DFT results

[transition-state theory on rev-vdW-DF2//r2SCAN+rVV10 (no better than guessing on published processes)] amorphous WO3 with 4.1 OH per nm² (a model of tungsten's native oxide) versus methylated amorphous SiO2 (a model of SiOCH), with 2.8 Si-CH3 and 1.4 OH per nm², initial uptake of bis(ethylcyclopentadienyl)ruthenium after the inhibitor butylphosphonic acid (100 Pa; a layer with a one-molecule gap in each cell wherever it stays, which leaves SiOCH with none), precursor partial pressure 10 Pa (remark: this method missed its lab check on sticking probabilities; first steps on ideal surfaces, not a film's selectivity; one patch of a glass that a learned potential made; the slab may have a lower form; this approach missed its lab check on selectivity; uptake on SiOCH may be too high; uptake on oxidised W is rough): log10 of the uptake rate ratio, surface-oxidized W versus SiOCH, 250 °C = 12.0, log10 of the uptake rate ratio, surface-oxidized W versus SiOCH, 350 °C = 9.5